Computed values

## In/Mo(110), single adatom at a close-packed step
r²SCAN+rVV10 results
remark: this method missed its lab check on metal adatoms; the slab's magnetism may be an artefact
adatom adsorption energy at the lower step edge, referenced to the isolated atom (negative if bound): -4.091 eV

## Mo_Al substitution at the Σ3 (111)[1-10] STGB in CsCl-type RuAl, 1.62 solutes per nm² of boundary
PBEsol results
remark: not checked against measurements; the solute's site lies off the boundary plane
segregation energy at the most favourable site relative to the corresponding bulk RuAl site, negative if bound: 0.45 eV

## clean wurtzite ZnO(10-10) surface, recoil ejection of O from the surface, O bonded to 4 Zn atoms of the slab and 0.99 Å lower than the highest atom, initial velocity along the outward normal, 1.34 nm² supercell, T = 0 K
PBEsol on r²SCAN geometries results
remark: not checked against measurements
unrelaxed removal energy of neutral O (all atoms fixed): 7.06 eV

## Al(CH3)3 on the Al-terminated (100) surface of NiAl
rev-vdW-DF2 results
remark: this method missed its lab check on binding energies; some starts fell apart, so it may be short-lived
free energy of adsorption with harmonic vibrational contributions at 200 °C and 10 Pa: -0.04 eV
free energy of adsorption with harmonic vibrational contributions at 300 °C and 10 Pa: 0.25 eV
free energy of adsorption with harmonic vibrational contributions at 400 °C and 10 Pa: 0.53 eV

## a Ge dangling bond (backed by two Ge and one O) near the interface of Al2O3 on Ge(001), 0.9 Å into the Ge from interface 1, the upper (001) face of Ge against Al2O3, total charge 0, reaction: Ge• + HF → Ge-F + H
HSE06 results
remark: one path at one site in one model; the released atom ends up bonded, not free; the products have a lower arrangement; not checked against measurements
energy of the final state with respect to the neutral dangling bond plus free HF: -0.41 eV

## Ta2N (space group P-3m1), free-standing 0.44 nm diameter [10-10] nanowire, 6 atoms per repeat, as Ta4N2
RPBE on rescaled r²SCAN geometries results
remark: this method missed its lab check on elements' work functions
Φ: 3.37 eV

## Ga_As near the Al2O3/In0.5Ga0.5As(110) interface, 3.1 Å into the In0.5Ga0.5As from interface 1, the upper (110) face of In0.5Ga0.5As against Al2O3, site bonded to 2 Ga + 2 In
TASK results
remark: one site in one model; a metastable level in HSE06; the same calculation in HSE06 missed its lab check
trap energy ET − EV for the 0/-1 transition, with respect to the In0.5Ga0.5As valence band: 0.75 eV
trap energy ET − EV for the -1/-2 transition, with respect to the In0.5Ga0.5As valence band: 0.70 eV

## wurtzite Al0.75Sc0.25N carrying Hf on the cation sublattice at 2.08% site occupancy and C on the anion sublattice at 2.08% site occupancy, unstressed, one Al35Sc12HfCN47 SQS, uniform polarity inversion across the flat-layer hexagonal state
PBEsol results
remark: the same calculation in r2SCAN+rVV10 missed its lab check; real films switch at far lower fields
Ec,int from the path's maximum slope, forward direction: 11.6 MV/cm
intrinsic coercive field from the maximum slope of the switching path, backward: 12.2 MV/cm

## amorphous phase of In-Ga-Zn-O with 1:1:2 cation stoichiometry, O atom (bonded to 4 Zn; 3.11 Å from the defect) at an O vacancy with one H 3.7 Å away (charge -1; as H on metal; the missing O was bonded to 2 Ga and 1 Zn; the metals nearest to the vacant site are Zn at 1.4 Å, In at 1.9 Å, Zn at 2.3 Å, Ga at 3.0 Å and Zn at 3.3 Å)
r2SCAN results
remark: not checked against measurements; a learned potential made the glass; metals trap two of the electrons, and in HSE06 such forms are almost never as stable as charge +1; without the cell's charged background, about 0.2 eV higher per unit of positive charge; with the core hole its sign may differ
ΔEB(O 1s, initial state) with respect to the pristine-film O average: -0.04 eV
O 1s binding energy shift without final-state effects, relative to the same atom in the absence of the defect: 0.19 eV

## SiFI2 adsorbed on Si-terminated ZrSi2(021) (axes c < a < b)
optB88-vdW//rev-vdW-DF2 results
remark: the same calculation in rev-vdW-DF2 missed its lab check
formation energy ΔEf with respect to gaseous HF, SiH4, HI and H2: -3.91 eV

## ZB GaAs, sulfur incorporated on the arsenic sublattice next to the gallium vacancy, charge 0, spin 1, about Cs symmetry, nucleus: As with 3 Ga at 2.44 to 2.46 Å, with the most spin, mean of 2 alike
HSE06 results
remark: the ground state is unsure; the isotropic part lacks core polarization; in a test radical the isotropic part was over 25% off the all-electron value
isotropic part of the ⁷⁵As hyperfine interaction: 199 MHz
axial hyperfine interaction parameter b for ⁷⁵As (where A∥ = a + 2b): 72.8 MHz

## AsH3 adsorbed on the clean Cu(100) surface, molecular adsorption, coverage 0.99 nm⁻²
r²SCAN+rVV10 results
Bader net charge on the adsorbed molecule or its fragments: 0.11 e
work function change upon adsorption: -0.62 eV

## underdense amorphous InGaZnO4 of density 5.24 g/cm³, Zn atom (bonded to 4 O; 3.79 Å from the defect) at an O vacancy with one H 3.7 Å away (charge -1; as H on metal; the missing O was bonded to 1 In and 2 Zn; the metals nearest to the vacant site are In at 1.7 Å, Zn at 1.8 Å, Zn at 1.9 Å, Zn at 2.5 Å and Zn at 3.2 Å)
HSE06 on r²SCAN geometries results
remark: such values missed their lab check; a learned potential made the glass; metals trap two of the electrons, and in HSE06 such forms are almost never as stable as charge +1
⁶⁷Zn quadrupolar coupling constant C_Q: -29.2 MHz

## TiSi2 (space group Fddd, orthorhombic), scandium diffusion by exchange with a vacancy, substituting for Ti, as a complex with a vacant Ti site, axes ordered a < b < c
r2SCAN results
remark: not checked against measurements; an upper bound; activation energies built on it missed their lab check
migration energy along [101]: 3.95 eV
upper bound on the migration barrier for three-dimensional diffusion: 4.00 eV
energy of the highest solute–vacancy exchange transition state above the lowest-energy solute–vacancy pair: 3.27 eV

## clean m-HfO2(-111), surface Hf atom (bonded to 5 O, and to O of the adsorbate; 1.1 Å below the adsorbate-free surface's top heavy atom) beside intact adsorbed EtCOOH, surface coverage 0.76 nm⁻²
r²SCAN ΔSCF on r²SCAN+rVV10 geometries results
remark: its lab check passed, but had no case like this; its calibration, in a metal, may not carry over; at best metastable, as a reacted form is lower; a bond of the surface opens; less sure for a transition metal in a compound
Hf 4f7/2 BE (vs. E_vac of the adsorbate-free surface, one-point calibration to experiment): 21.47 eV

## α-Al2O3 (space group R-3c, rhombohedral), calcium incorporated on the aluminum sublattice next to silicon incorporated on the aluminum sublattice, most stable geometry for each charge state
HSE06 results
remark: the supercell may bias an open shell's anisotropy; not checked against measurements
strain derivative of the defect formation energy, dE_f/dε, for biaxial tension in the (001) plane, q = +1, EF at the VBM: -175 meV/%
strain sensitivity of the defect formation energy under [100] uniaxial tensile stress, signed minimum over orientations (q = +1, Fermi level at VBM): -92 meV/%
max. dE_f/dε over orientations (uniaxial stress ∥ [100], tensile ε > 0, q = +1, EF = E_VBM): -40 meV/%

## clean Si0.5Ge0.5(100)-p(2×2) with buckled dimers, C atom (bonded to H and 2 C; C-C 1.37 to 1.43 Å) of intact adsorbed Ru(EtCp)2, surface coverage 0.82 nm⁻²
r²SCAN+rVV10 results
remark: one random arrangement of the alloy; partly dissociated, with a bond stretched by over 18%
bond distance R(C–H): 1.08 Å
Δz above the uppermost heavy atom of the adsorbate-free surface: 3.0 Å

## interfacial Hf in the Mo(110)/Ti-TiN(111) coincidence interface (Ti-terminated TiN), interfacial solute density of one atom per 0.98 nm², 14:13 surface cells in coincidence at 0.8°, TiN side strained by 0.2% and -2.7%
r2SCAN results
remark: not checked against measurements; an idealized interface, with no sites tried inside the TiN
free-surface segregation energy of a substitutional solute in bulk molybdenum, segregated to the TiN fracture surface (negative if bound): 1.55 eV

## Al(CH3) adsorbed on Al/Rh-terminated RhAl(110) precovered with 6.9 Al(CH3) per nm², 1.01 nm² cell
RPBE//rev-vdW-DF2 results
remark: the same calculation in rev-vdW-DF2 missed its lab check on clean surfaces
formation energy (reference species: Al(s), CH4(g), H2(g)): 0.85 eV
change in E_ads with respect to the pristine surface (positive = less strongly bound): 1.49 eV

## monoclinic ZrO2 (space group P21/c, monoclinic), carbon incorporated on the oxygen sublattice next to hafnium incorporated on the zirconium sublattice, charge -1, spin 1/2, on the O site with 4 Zr at a mean 2.21 Å, about C1 symmetry, nucleus: Hf with 6 O at 2.08 to 2.25 Å and 1 C at 2.23 Å, part of the defect, 2.23 Å from the atom with the most spin
PBEsol on HSE06 geometries results
remark: this charge is never the stable one
local spin population from Voronoi analysis: 0.001 electrons

## Ti substituting for Si at the coincidence interface of tetragonal WSi2(110) with Ta-terminated WC-type TaN(0001), one solute atom per 0.71 nm², matched at 4:9 surface cells, rotated by 0.2°, TaN strained by 3.1% and 2.3%
r2SCAN results
remark: this method missed its lab check; an idealized interface, with no sites tried inside the TaN; the host has moments that may be an artifact; the conductor would break within itself first
free-surface minus interface segregation energy per solute atom (Rice-Wang, negative = embrittling), with the solute on the TaN fracture surface: 1.13 eV
ΔW_sep/A, solute on the TaN fracture surface: 0.26 J/m²

## Si-terminated bare CoSi2(111) surface (outermost trilayer Si-Co-Si), surface Co atom (bonded to 7 Si, and to Ti of the adsorbate; 0.5 Å below the adsorbate-free surface's top heavy atom) beside intact adsorbed TiBr4, surface coverage 0.91 nm⁻²
r²SCAN ΔSCF on r²SCAN+rVV10 geometries results
remark: its lab check passed, but had no case like this; partly dissociated, with a bond stretched by over 18%; at best metastable, as a reacted form is lower
XPS chemical shift of Co 2p3/2 from the substrate component: 0.32 eV
initial-state contribution to the Co 2p3/2 core-level shift relative to the substrate peak: 0.49 eV
Co 2p3/2 final-state shift vs. the substrate line: -0.17 eV

## gaseous Zn(OtBu)2, name: bis(tert-butoxo)zinc
binary-encounter-Bethe (BEB) theory on G0W0 levels//ωB97X-D3(BJ) results
remark: not checked against measurements
electron energy at which the ionization cross section peaks: 81 eV

## amorphous In-Ga oxide (In:Ga = 2:1), O atom (bonded to 2 In and 1 Ga at 1.84 to 2.15 Å), defect-free, quenched sample 3
HSE06 on r²SCAN geometries results
remark: such values missed their lab check; a learned potential made the glass
¹⁷O NMR quadrupolar coupling parameter C_Q: 4.03 MHz

## surface reaction SiH2Cl2(ads) → SiHCl2(ads) + H(ads) on Ni/Si-terminated NiSi(111) initially covered with CH2CHCH2 at 1.7 per nm², cell cross-section 1.16 nm^2
RPBE//rev-vdW-DF2 results
remark: not checked against measurements
ΔE of reaction with adsorbates at infinite separation: -1.15 eV

## amorphous indium gallium oxide with an atomic In:Ga ratio of 1:5, O atom (bonded to 1 In and 2 Ga; 2.47 Å from the defect) at an O vacancy (charge +2; the missing O was bonded to 1 In and 2 Ga; nearest metals In at 2.3 Å, Ga at 2.5 Å, Ga at 2.9 Å, Ga at 3.1 Å and Ga at 3.3 Å)
r2SCAN results
remark: not checked against measurements; a learned potential made the glass; includes a lasting rearrangement of the glass; without the cell's charged background, about 0.2 eV higher per unit of positive charge; with the core hole its sign may differ
ΔEB(O 1s, initial state) with respect to the pristine-film O average: 0.71 eV
O 1s binding energy shift without final-state effects, relative to the same atom in the absence of the defect: 0.72 eV

## a-HfO2/a-InGaZn4O7 stack, Hf atom (bonded to 5 O at 1.96 to 2.32 Å and 1 N at 2.31 Å; bonded to the added N; 0.5 Å into the amorphous HfO2 from the interface) at an O vacancy with added N (charge +2; spin moment 1 μB; 0.6 Å into the amorphous HfO2 from the interface) in a stack
r²SCAN ΔSCF on HSE06 geometries results
remark: atoms' shifts narrowly missed their lab check; one small model of the interface; the mean of any spin-split line; includes a wider rearrangement of the stack; the frozen core made Hf's shifts 21% too large in test molecules
Hf 4f BE shift (reference: mean peak position inside the amorphous HfO2, defect absent): -0.09 eV

## Si3N4(0001) (β phase, NH2: 6.0 nm⁻², NH: 6.0 nm⁻²), C atom (in a molecule with no bond to the surface; bonded to 2 H and 2 C) of intact adsorbed Si(nPr)(OMe)3, surface coverage 0.67 nm⁻²
r²SCAN ΔSCF on r²SCAN+rVV10 geometries results
remark: its lab check passed, but had no case like this
C 1s BE (vs. E_vac of the adsorbate-free surface, one-point calibration to experiment): 289.77 eV

## uncovered In0.5Ga0.5As (110) crystal face, etch step *AsH2 + *AsH → *As + AsH3(g) (AsH3 forming from AsH2 and a neighbouring AsH; once the site has reacted with 3 HBr), supercell cross-section 1.46 nm²
RPBE//r²SCAN+rVV10 results
remark: not checked against measurements; a better way to the gas may need less; a higher saddle may lie on the way; the alloy is an ordered stand-in; the initial surface may have a lower form
overall activation energy (maximum energy rise from any state to any later state, desorption included): 1.59 eV

## amorphous In-Ga-Zn oxide (In:Ga:Zn = 2:3:1), In atom (bonded to 5 O; 4.00 Å from the defect) at interstitial H (charge -1; as H on metal; nearest metals Ga at 1.9 Å, Ga at 2.0 Å, In at 2.0 Å, Zn at 2.6 Å and In at 3.3 Å)
HSE06 on r²SCAN geometries results
remark: such values missed their lab check, which had only other elements; a learned potential made the glass; usually not the lowest form at this charge
¹¹⁵In nuclear quadrupole coupling constant (C_Q): 114 MHz

## wurtzite CdSe, potassium incorporated on the cadmium sublattice
DD-RSH-CAM results
remark: spin-orbit coupling matters here, and is left out; a lower state may be missing; this method missed its lab check
E(+1/−1) - E_VBM: 0.56 eV
E_CBM - E(+1/−1): 1.54 eV

## gas-phase abstraction Ti(N(CH3)2)2Cl2 + CH3 → Ti(N(CH3)2)2Cl + CH3Cl
PBE0-D3(BJ)//ωB97X-D3(BJ) results
remark: the same calculation in ωB97M-V missed its lab check on activation energies; the saddle lies below the separated products
activation enthalpy at 298 K relative to the separated reactants on the doublet surface: 66.6 kJ/mol